DFT results

Ti2CoPd2Si4 (space group P-3m1) by PET-OMAD-S (machine-learned potential) → average volume per atom 15.3 Å³/atom
HfMnCoPt (space group Pmmm) by PBEsol → average volume per atom 14.3 Å³/atom
LiBi₃O₈ (space group C2/m, #12) by LDA → DOS within ~0.4 eV of E_F 0.148 states/eV per atom
Li4CrFe3O8 (space group P2/m), -2.4% biaxial strain in the (001) plane by r2SCAN → longest center-to-vertex distance in the Li coordination polyhedron 2.122 Å, out-of-plane strain ε_⊥ for the (001) orientation 1.219 %
Mg2HfZrN4 (space group P2/m), -1% biaxial strain in the (001) plane by HSE06 → longest center-to-vertex distance in the Zr coordination polyhedron 2.206 Å, out-of-plane strain ε_⊥ for the (001) orientation 0.331 %
CuCoSe₂ (space group P4̄m2, #115) by rVV10 (remark: not the ground state) → DOS within ~0.2 eV of E_F 1.087 states/eV per atom, mean Fermi speed 2.516 10⁵ m/s, spin polarisation in the vicinity of the Fermi level -31.47 %, G_VRH 15.03 GPa, Young's modulus (Voigt–Reuss–Hill average) 38.84 GPa, C11 72.95 GPa
CrB₃ (space group R3̄m, #166) by PET-OMat-S (machine-learned potential) → ΔH_f -0.27 eV per atom
Rb₂NiH₄ (space group I4/mmm, #139) by r2SCAN → average volume per atom 19.8 Å³/atom